First-principles data

Compound, System, Theory, Result
the second intermediate in the aqueous cleavage of the B-O bond of B(OH)2-OSi(OH)3 (a cluster model of borosilicate glass) by water, "3 further explicit waters, in pure water, associative path; at this point: adduct", ωB97M-V/SMD//B3LYP-D4, Wiberg bond order between the central B and the leaving O 0.76; central B atomic charge (IAO) 0.90 e; IAO atomic charge on the departing O atom -0.91 e
second transition state in the aqueous cleavage of the B-O bond of B(OH)2-OPO(OH)2 (a cluster model of borophosphosilicate glass) by F⁻, "3 further explicit waters, etchant at 1 mol/L, associative path; at this point: B-O breaks", ωB97M-V/SMD//B3LYP-D4, Wiberg bond order between the central B and the leaving O 0.24; central B atomic charge (IAO) 0.99 e; IAO atomic charge on the departing O atom -0.99 e
second transition state in the aqueous cleavage of the B-O bond of B(OH)2-OSi(OH)3 (a cluster model of borosilicate glass) by water (helped by acetic acid), "3 further explicit waters, etchant at 1 mol/L, associative path; at this point: 2 H transfers", ωB97M-V/SMD//B3LYP-D4, Wiberg bond order between the central B and the leaving O 0.60; central B atomic charge (IAO) 0.89 e; IAO atomic charge on the departing O atom -0.80 e
first transition state in the aqueous cleavage of the B-O bond of [B(OH)3-OSiH3]⁻ (a cluster model of borosilicate glass) by water, "3 further explicit waters, in pure water, dissociative path; at this point: B-O breaks", ωB97M-V/SMD//B3LYP-D4, Wiberg bond order between the central B and the leaving O 0.27; central B atomic charge (IAO) 0.89 e; IAO atomic charge on the departing O atom -0.98 e
intermediate in the aqueous cleavage of the B-O bond of B(OH)2-OPO(OH)2 (a cluster model of borophosphosilicate glass) by F⁻, "3 further explicit waters, etchant at 1 mol/L, associative path; at this point: adduct", ωB97M-V/SMD//B3LYP-D4, Wiberg bond order between the central B and the leaving O 0.68; central B atomic charge (IAO) 0.95 e; IAO atomic charge on the departing O atom -0.88 e; bond order (Wiberg) of the new B–F linkage 0.70
second intermediate in the aqueous cleavage of the B-O bond of B(OH)2-OSi(OH)3 (a cluster model of borosilicate glass) by water (helped by acetic acid), "3 further explicit waters, etchant at 1 mol/L, associative path; at this point: adduct", ωB97M-V/SMD//B3LYP-D4, Wiberg bond order between the central B and the leaving O 0.42; central B atomic charge (IAO) 0.90 e; IAO atomic charge on the departing O atom -0.80 e
transition state in the aqueous cleavage of the B-O bond of [BF3-OH]⁻ by HF, "3 further explicit waters, etchant at 1 mol/L, direct path with no adduct; at this point: B-F forms and B-O breaks", ωB97M-V/SMD//B3LYP-D4, Wiberg bond order between the central B and the leaving O 0.18; central B atomic charge (IAO) 1.14 e; IAO atomic charge on the departing O atom -0.72 e; Wiberg bond order of the B–F bond being formed 0.12
second intermediate in the aqueous cleavage of the B-O bond of BF2-OSi(OH)3 (a cluster model of borosilicate glass) by acid hydrolysis with H3O⁺, "3 further explicit waters, etchant at 1 mol/L, associative path; at this point: adduct", ωB97M-V/SMD//B3LYP-D4, Wiberg bond order between the central B and the leaving O 0.62; central B atomic charge (IAO) 1.07 e; IAO atomic charge on the departing O atom -0.77 e
second transition state in the aqueous cleavage of the B-O bond of B(OH)2-OSi(OH)3 (a cluster model of borosilicate glass) by acid hydrolysis with H3O⁺, "3 further explicit waters, etchant at 1 mol/L, associative path; at this point: H transfer", ωB97M-V/SMD//B3LYP-D4, Wiberg bond order between the central B and the leaving O 0.62; central B atomic charge (IAO) 0.91 e; IAO atomic charge on the departing O atom -0.80 e
third transition state in the aqueous cleavage of the B-O bond of B(OH)2-OPO(OH)2 (a cluster model of borophosphosilicate glass) by OH⁻, "3 further explicit waters, etchant at 1 mol/L, associative path; at this point: B-O breaks", ωB97M-V/SMD//B3LYP-D4, Wiberg bond order between the central B and the leaving O 0.32; central B atomic charge (IAO) 0.91 e; IAO atomic charge on the departing O atom -1.01 e
the intermediate in the aqueous cleavage of the B-O bond of B(OH)F-OSi(OH)3 (a cluster model of borosilicate glass) by HF2⁻, "3 further explicit waters, etchant at 1 mol/L, associative path; at this point: adduct", ωB97M-V/SMD//B3LYP-D4, Wiberg bond order between the central B and the leaving O 0.80; central B atomic charge (IAO) 1.00 e; IAO atomic charge on the departing O atom -0.91 e
second transition state in the aqueous cleavage of the B-O bond of BF2-OSi(OH)3 (a cluster model of borosilicate glass) by water, "3 further explicit waters, in pure water, associative path; at this point: 3 H transfers", ωB97M-V/SMD//B3LYP-D4, Wiberg bond order between the central B and the leaving O 0.61; central B atomic charge (IAO) 1.03 e; IAO atomic charge on the departing O atom -0.81 e
first transition state in the aqueous cleavage of the B-O bond of B(OH)2-OSi(OH)3 (a cluster model of borosilicate glass) by F⁻ with NH4⁺, "3 further explicit waters, etchant at 1 mol/L, its parts already together, associative path; at this point: B-F forms", ωB97M-V/SMD//B3LYP-D4, Wiberg bond order between the central B and the leaving O 0.89; central B atomic charge (IAO) 0.93 e; IAO atomic charge on the departing O atom -0.88 e; Wiberg bond order of the B–F bond being formed 0.22
the first transition state in the aqueous cleavage of the B-O bond of B(OH)2-OSi(OH)3 (a cluster model of borosilicate glass) by HF2⁻ with NH4⁺, "3 further explicit waters, etchant at 1 mol/L, its parts already together, associative path; at this point: B-F forms", ωB97M-V/SMD//B3LYP-D4, Wiberg bond order between the central B and the leaving O 0.90; central B atomic charge (IAO) 0.92 e; IAO atomic charge on the departing O atom -0.88 e; Wiberg bond order of the B–F bond being formed 0.27
second transition state in the aqueous cleavage of the B-O bond of B(OH)2-OSi(OH)3 (a cluster model of borosilicate glass) by H2F3⁻, "3 further explicit waters, etchant at 1 mol/L, associative path; at this point: H transfer", ωB97M-V/SMD//B3LYP-D4, Wiberg bond order between the central B and the leaving O 0.58; central B atomic charge (IAO) 0.95 e; IAO atomic charge on the departing O atom -0.83 e
first transition state in the aqueous cleavage of the B-O bond of B(OH)2-OSi(OH)3 (a cluster model of borosilicate glass) by HO2⁻ (keeping its O-O bond), "3 further explicit waters, etchant at 1 mol/L, associative path; at this point: B-O forms", ωB97M-V/SMD//B3LYP-D4, Wiberg bond order between the central B and the leaving O 0.91; central B atomic charge (IAO) 0.90 e; IAO atomic charge on the departing O atom -0.89 e; Wiberg bond order of the B–O bond being formed 0.18
second intermediate in the aqueous cleavage of the B-O bond of B(OH)2-OSi(OH)3 (a cluster model of borosilicate glass) by acid hydrolysis with H3O⁺, "3 further explicit waters, etchant at 1 mol/L, associative path; at this point: adduct", ωB97M-V/SMD//B3LYP-D4, Wiberg bond order between the central B and the leaving O 0.60; central B atomic charge (IAO) 0.92 e; IAO atomic charge on the departing O atom -0.78 e
third transition state in the aqueous cleavage of the B-O bond of B(OH)2-OSi(OH)3 (a cluster model of borosilicate glass) by water (helped by ethylenediamine), "3 further explicit waters, etchant at 1 mol/L, associative path; at this point: B-O breaks", ωB97M-V/SMD//B3LYP-D4, Wiberg bond order between the central B and the leaving O 0.23; central B atomic charge (IAO) 0.93 e; IAO atomic charge on the departing O atom -1.01 e
second intermediate in the aqueous cleavage of the B-O bond of B(OH)2-OSi(OH)3 (a cluster model of borosilicate glass) by water (helped by H3PO4), "3 further explicit waters, etchant at 1 mol/L, associative path; at this point: adduct", ωB97M-V/SMD//B3LYP-D4, Wiberg bond order between the central B and the leaving O 0.54; central B atomic charge (IAO) 0.90 e; IAO atomic charge on the departing O atom -0.78 e
the third transition state in the aqueous cleavage of the B-O bond of B(OH)2-OSi(OH)3 (a cluster model of borosilicate glass) by water (helped by H2SO4), "3 further explicit waters, etchant at 1 mol/L, its parts already together, associative path; at this point: B-O breaks", ωB97M-V/SMD//B3LYP-D4, Wiberg bond order between the central B and the leaving O 0.38; central B atomic charge (IAO) 0.92 e; IAO atomic charge on the departing O atom -0.81 e
second transition state in the aqueous cleavage of the B-O bond of B(OH)2-OSi(OH)3 (a cluster model of borosilicate glass) by acetic acid, "3 further explicit waters, etchant at 1 mol/L, associative path; at this point: H transfer", ωB97M-V/SMD//B3LYP-D4, Wiberg bond order between the central B and the leaving O 0.60; central B atomic charge (IAO) 0.88 e; IAO atomic charge on the departing O atom -0.81 e
intermediate in the aqueous cleavage of the B-O bond of B(OH)2-OSi(OH)3 (a cluster model of borosilicate glass) by water (helped by NH3), "3 further explicit waters, etchant at 1 mol/L, associative path; at this point: adduct", ωB97M-V/SMD//B3LYP-D4, Wiberg bond order between the central B and the leaving O 0.77; central B atomic charge (IAO) 0.87 e; IAO atomic charge on the departing O atom -0.91 e
first intermediate in the aqueous cleavage of the B-O bond of B(OH)2-OSi(OH)3 (a cluster model of borosilicate glass) by H3PO4 with H3O⁺, "3 further explicit waters, etchant at 1 mol/L, its parts already together, associative path; at this point: adduct", ωB97M-V/SMD//B3LYP-D4, Wiberg bond order between the central B and the leaving O 0.83; central B atomic charge (IAO) 0.88 e; IAO atomic charge on the departing O atom -0.89 e
first intermediate in the aqueous cleavage of the B-O bond of B(OH)2-OSi(OH)3 (a cluster model of borosilicate glass) by water (helped by H2SO4), "3 further explicit waters, etchant at 1 mol/L, its parts already together, associative path; at this point: adduct", ωB97M-V/SMD//B3LYP-D4, Wiberg bond order between the central B and the leaving O 0.76; central B atomic charge (IAO) 0.91 e; IAO atomic charge on the departing O atom -0.88 e
intermediate in the aqueous cleavage of the B-O bond of B(OH)2-OSi(OH)3 (a cluster model of borosilicate glass) by H3PO4, "3 further explicit waters, etchant at 1 mol/L, associative path; at this point: adduct", ωB97M-V/SMD//B3LYP-D4, Wiberg bond order between the central B and the leaving O 0.80; central B atomic charge (IAO) 0.88 e; IAO atomic charge on the departing O atom -0.90 e
the first intermediate in the aqueous cleavage of the B-O bond of BF2-OSi(OH)3 (a cluster model of borosilicate glass) by F⁻, "3 further explicit waters, etchant at 1 mol/L, associative path; at this point: adduct", ωB97M-V/SMD//B3LYP-D4, Wiberg bond order between the central B and the leaving O 0.82; central B atomic charge (IAO) 1.03 e; IAO atomic charge on the departing O atom -0.92 e